Computed values

When the product-side complex on the gas-phase ligand-exchange pathway from AlF3 + AlI3 to AlF2I + AlFI2 (total electron spin 0) is calculated with ωB97X-D3(BJ), the S − S(separated reactants) at 298 K and 1 bar is -165.1 J/(mol K), the length of the extra fluorine-aluminum bond connecting the two reaction partners is 1.82 Å, the F-Al Mayer bond order (extra bond between the reactants) is 0.60 and the Hirshfeld charge of the first reactant fragment is -0.08 e. We ran r²SCAN on r²SCAN+rVV10 geometries on a C atom (bonded to 3 H and Si; C-Si 1.86 Å; one of 2 alike) of intact adsorbed SiMe3(NMe2) on Ru(0001)-(2×2) with 0.25 ML of O in hcp sites (adsorbed at a surface density of 0.99 × 10¹⁴ per cm²) (remark: the hole is probably overscreened in this small cell) and found that its Q_Bader of C (final state, incl. core-hole charge) is -1.39 e and its adsorbate's uptake of Bader electrons in response to core ionisation (overstates the charge transfer) is 0.32. When the gas-phase dissociative ionization e⁻ + InMe2(iBu) → InMe2 + iBu⁺ (rearranged) + 2 e⁻ is calculated with ωB97M-V//ωB97X-D3(BJ) (remark: not checked against measurements), the minimum energy thermochemically required for the reaction at 0 K is 8.97 eV. We ran r²SCAN+rVV10 on the reaction HfCl4 → HfCl3* + Cl* at a full inhibitor layer of (dimethylamino)dimethyl(octyl)silane (bound by SiMe2(nOct)(NMe2) → SiC12H28N* + ½ H2; 1.3 per nm²), less one molecule per cell, on bare Cu(111) (1.48 nm² cell) (remark: not checked against measurements) and found that its ETS relative to the separated reactants is -1.39 eV, its activation barrier from the adsorbed state is 0.23 eV, its ΔETS = ETS(with inhibitor) − ETS(without inhibitor), best site on each surface is -0.28 eV and its adsorbed-product state energy with respect to the isolated reactants is -1.42 eV. We ran ωB97M-V//r²SCAN+rVV10 on the etch step (*O)3Si(OH) + HF(g) + HF(g) → (*O)2SiF(OH) + *OH + HF(g) (HF breaking the Si-O back bond, with a second HF as the proton's relay) on α-cristobalite SiO2(101) with 4.9 single silanols per nm² (1.63 nm² cell) (remark: r2SCAN+rVV10 missed its lab check on barriers) and found that its activation energy from the adsorbed state is 1.47 eV, its transition state energy with respect to the separated reactants is 0.28 eV and its reverse barrier from the adsorbed products is 0.77 eV. When an In atom (bonded to 5 O; 3.13 Å from the defect) at interstitial H (charge +1; as a hydroxyl; nearest metals Zn at 2.4 Å, Zn at 2.5 Å, Zn at 2.6 Å, In at 2.7 Å and Zn at 2.8 Å) in a-InZnO (In:Zn = 1:3) is calculated with LAK on r²SCAN geometries (remark: such values missed their lab check, which had only other elements; a learned potential made the glass; includes a lasting rearrangement of the glass), the ¹¹⁵In C_Q is 95 MHz. We ran ωB97M-V/C-PCM//B3LYP-D4 on H2PO4⁻-promoted hydrolytic scission of the Si–N bond of the Si3N4 model cluster Si(NHSiH3)3-NH2 in water (3 added explicit waters, c(etchant) = 1 mol/L, along the associative path) (remark: this method missed its lab check) and found that its ΔG(separated reactants → reactant complex) at 25 °C is 29.6 kJ/mol, its G(TS1) − G(separated reactants) for Si–O bond formation with H transfer at 25 °C is 52.9 kJ/mol, its free energy ΔG of the reaction intermediate referenced to infinitely separated reactants (adduct, 25 °C) is 7.5 kJ/mol and its relative Gibbs energy of the post-reaction complex (25 °C, separated reactants as zero) is -40.8 kJ/mol. We ran DFT (r2SCAN) on interstitial O in amorphous InGaZnO4 of low density (4.75 g/cm³) (at a site where it rests at charge 0 as a peroxide ion, with O bonded to Ga at 1.90 Å, Ga at 1.95 Å, and O bonded to Zn at 2.07 Å, In at 2.33 Å) (remark: a learned potential made the glass; not checked against measurements, and a related check on crystals missed; one site in one model) and found that its E(0/2-) - E_VBM is 0.73 eV.